First-principles data

At the PET-OMat-S (machine-learned potential) level, BaCa3Zn2 [P4mm, tetragonal] shows a GH of 13.72 GPa, a VRH Young's modulus of 33.57 GPa, an elastic stiffness constant C11 of 41.71 GPa, an elastic stiffness constant C12 of 10.32 GPa, an elastic stiffness constant C13 of 11.88 GPa and an elastic stiffness constant C33 of 31.37 GPa.
According to PET-OMat-S (machine-learned potential), In3Al3P5Sb [Cm] has a GH of 32.90 GPa, a VRH Young's modulus of 84.03 GPa, a Poisson's ratio from the Hill-averaged bulk and shear moduli of 0.277, an estimated Vickers hardness (empirical correlation) of 4.968 GPa, a vL (polycrystal) of 5.233 km/s and a shear sound speed (polycrystalline) of 2.906 km/s.
At the PET-OMat-S (machine-learned potential) level, Cu3Se3TaTe [R3m, rhombohedral] shows a GH of 20.94 GPa, a VRH Young's modulus of 51.90 GPa, an elastic stiffness constant C11 of 59.28 GPa, an elastic stiffness constant C12 of 18.08 GPa, an elastic stiffness constant C13 of 21.42 GPa and an elastic stiffness constant C33 of 58.60 GPa.
According to PET-MAD-S 1.6 (machine-learned potential), CuSnSb2 [Cmmm] has a GH of 17.32 GPa, a VRH Young's modulus of 47.67 GPa, a Poisson's ratio from the Hill-averaged bulk and shear moduli of 0.376, a vL (polycrystal) of 3.442 km/s, a shear sound speed (polycrystalline) of 1.536 km/s and an elastic Debye temperature θD of 178.7 K.
According to MACE-MPA-0 (machine-learned potential), OS5Zn6 [Pm, monoclinic] has a GH of 30.84 GPa, a VRH Young's modulus of 80.87 GPa, a largest normal-mode wavenumber at the simulation cell's Brillouin-zone center of 433.3 cm⁻¹, a ΔE_mix vs. R3m ZnO and R3m ZnS of 54.39 meV/atom, a Poisson's ratio from the Hill-averaged bulk and shear moduli of 0.311 and a vL (polycrystal) of 5.174 km/s.
According to PET-OMat-S (machine-learned potential), In2PdRh [P4/mmm, tetragonal] has a GH of 35.72 GPa, a VRH Young's modulus of 97.89 GPa, an elastic stiffness constant C11 of 161.4 GPa, an elastic stiffness constant C12 of 97.52 GPa, an elastic stiffness constant C13 of 117.5 GPa and an elastic stiffness constant C33 of 142.5 GPa.
According to MACE-MPA-0 (machine-learned potential), Cr3FeV4 [C2, monoclinic] has a GH of 85.87 GPa, a VRH Young's modulus of 228.4 GPa, a largest normal-mode wavenumber at the simulation cell's Brillouin-zone center of 310.0 cm⁻¹, a ΔE_mix vs. Imma VCr and Imma VFe of 12.81 meV/atom, a Poisson's ratio from the Hill-averaged bulk and shear moduli of 0.330 and a vL (polycrystal) of 6.958 km/s.
According to PET-MAD-S 1.6 (machine-learned potential), CaSeSrTe [R3m, rhombohedral] has a GH of 26.94 GPa, a VRH Young's modulus of 66.70 GPa, an elastic stiffness constant C11 of 75.65 GPa, an elastic stiffness constant C12 of 23.34 GPa, an elastic stiffness constant C13 of 28.22 GPa and an elastic stiffness constant C33 of 71.01 GPa.
According to MACE-MPA-0+D3(BJ) (machine-learned potential), Ga3Hf2Ir3Mg3Ti [Imm2, orthorhombic] has a GH of 50.52 GPa, a VRH Young's modulus of 138.7 GPa, a largest normal-mode wavenumber at the simulation cell's Brillouin-zone center of 371.2 cm⁻¹, a ΔE_mix vs. F-43m MgTiIrGa and F-43m MgHfIrGa of -2.302 meV/atom, a Poisson's ratio from the Hill-averaged bulk and shear moduli of 0.373 and a vL (polycrystal) of 4.710 km/s.
According to PET-OMat-S (machine-learned potential), Mg5SSe4 [R3m, rhombohedral] has a GH of 15.86 GPa, a VRH Young's modulus of 42.69 GPa, an elastic stiffness constant C11 of 71.75 GPa, an elastic stiffness constant C12 of 35.47 GPa, an elastic stiffness constant C13 of 30.87 GPa and an elastic stiffness constant C33 of 78.04 GPa.
According to PBEsol, Ge3Mg8Sn [Pm-3m, cubic] has a GH of 38.10 GPa, a VRH Young's modulus of 91.37 GPa, a largest normal-mode wavenumber at the simulation cell's Brillouin-zone center of 326.6 cm⁻¹, a ΔE_mix vs. Fm-3m Mg2Ge and Fm-3m Mg2Sn of 11.87 meV/atom, a Poisson's ratio from the Hill-averaged bulk and shear moduli of 0.199 and a vL (polycrystal) of 5.563 km/s.
According to rVV10, GaAlTe2 [P-6m2] has a GH of 14.85 GPa, a VRH Young's modulus of 37.40 GPa, an elastic stiffness constant C11 of 66.62 GPa, an elastic stiffness constant C12 of 19.62 GPa and an elastic stiffness constant C13 of 11.38 GPa.
At the Stillinger-Weber (force field) level, Cd4HgTe6Zn [P3m1, trigonal] shows a GH of 18.99 GPa, a VRH Young's modulus of 49.89 GPa, an elastic stiffness constant C11 of 73.61 GPa, an elastic stiffness constant C12 of 33.27 GPa, an elastic stiffness constant C13 of 29.02 GPa and an elastic stiffness constant C33 of 72.33 GPa.
According to PBEsol, BrCl5Cs2Pu [Cm, monoclinic] has a GH of 5.73 GPa, a VRH Young's modulus of 14.91 GPa, a largest normal-mode wavenumber at the simulation cell's Brillouin-zone center of 282.6 cm⁻¹, a largest local spin magnetic moment μ_spin of 3.969 μB, a ΔE_mix vs. P-3m1 Cs2PuCl6 and P-3m1 Cs2PuBr6 of 2.010 meV/atom and a Poisson's ratio from the Hill-averaged bulk and shear moduli of 0.301.
According to PET-OMAD-S (machine-learned potential), AlBa2Ga [R3m, rhombohedral] has a GH of 27.83 GPa, a VRH Young's modulus of 58.46 GPa, an elastic stiffness constant C11 of 51.57 GPa, an elastic stiffness constant C12 of 5.41 GPa, an elastic stiffness constant C13 of 1.92 GPa and an elastic stiffness constant C33 of 75.42 GPa.
At the r2SCAN level, Al4Co5La2Pt [Cmmm, orthorhombic] (remark: doubtful) shows a GH of 41.06 GPa, a VRH Young's modulus of 101.3 GPa, a largest normal-mode wavenumber at the simulation cell's Brillouin-zone center of 391.2 cm⁻¹, a Poisson's ratio from the Hill-averaged bulk and shear moduli of 0.234, a vL (polycrystal) of 3.963 km/s and a shear sound speed (polycrystalline) of 2.336 km/s.
According to SevenNet-0 (machine-learned potential), AsGa2In2Sb3 [Pmm2, orthorhombic] has a GH of 14.76 GPa, a VRH Young's modulus of 39.40 GPa, a Poisson's ratio from the Hill-averaged bulk and shear moduli of 0.335, an estimated Vickers hardness (empirical correlation) of 2.229 GPa, a vL (polycrystal) of 3.337 km/s and a shear sound speed (polycrystalline) of 1.663 km/s.
According to PET-OMAD-S (machine-learned potential), InPd2Pt [P4/mmm, tetragonal] has a GH of 52.73 GPa, a VRH Young's modulus of 143.1 GPa, an elastic stiffness constant C11 of 208.0 GPa, an elastic stiffness constant C12 of 150.4 GPa, an elastic stiffness constant C13 of 142.8 GPa and an elastic stiffness constant C33 of 209.2 GPa.
According to PBEsol, MgAsPN4 [Cc] has a GH of 55.62 GPa, a VRH Young's modulus of 139.6 GPa, a Poisson's ratio from the Hill-averaged bulk and shear moduli of 0.255, a vL (polycrystal) of 6.910 km/s and a shear sound speed (polycrystalline) of 3.966 km/s.
At the PET-OMAD-S (machine-learned potential) level, CHf2N4 [P-3m1, trigonal] shows a GH of 28.95 GPa, a VRH Young's modulus of 82.27 GPa, an elastic stiffness constant C11 of 239.8 GPa, an elastic stiffness constant C12 of 167.5 GPa, an elastic stiffness constant C13 of 103.2 GPa and an elastic stiffness constant C33 of 330.8 GPa.
At the PET-OMAD-S (machine-learned potential) level, As3Sc4Se [Pm-3m, cubic] shows a GH of 53.66 GPa, a VRH Young's modulus of 134.2 GPa, an elastic stiffness constant C11 of 213.4 GPa, an elastic stiffness constant C12 of 27.79 GPa, an elastic stiffness constant C44 of 36.57 GPa and a Poisson's ratio from the Hill-averaged bulk and shear moduli of 0.251.
At the Stillinger-Weber (force field) level, Hg2SSe3Zn2 [R3m, rhombohedral] shows a GH of 24.18 GPa, a VRH Young's modulus of 64.41 GPa, an elastic stiffness constant C11 of 101.1 GPa, an elastic stiffness constant C12 of 49.21 GPa, an elastic stiffness constant C13 of 43.36 GPa and an elastic stiffness constant C33 of 100.7 GPa.
According to PBEsol, HgLiMgP [F-43m, cubic] has a GH of 21.23 GPa, a VRH Young's modulus of 56.63 GPa, an elastic stiffness constant C11 of 116.8 GPa, an elastic stiffness constant C12 of 26.85 GPa and an elastic stiffness constant C44 of 12.16 GPa.
At the PBEsol level, AsF5KORb [Imm2, orthorhombic] shows a GH of 8.13 GPa, a VRH Young's modulus of 21.23 GPa, a largest normal-mode wavenumber at the simulation cell's Brillouin-zone center of 845.2 cm⁻¹, a ΔE_mix vs. I4mm Rb2AsOF5 and I4mm K2AsOF5 of 2.951 meV/atom, a Poisson's ratio from the Hill-averaged bulk and shear moduli of 0.306 and a vL (polycrystal) of 2.913 km/s.